Formula	Space group	Functional	Logarithmic average phonon frequency ω_log [meV]	Defect-free London length λL [nm]	Clean-limit coherence length [nm]	Electron–phonon coupling constant times mean square phonon energy [meV²]
Sc2Ru12P7	No. 174	PBEsol	23.1	121	222	367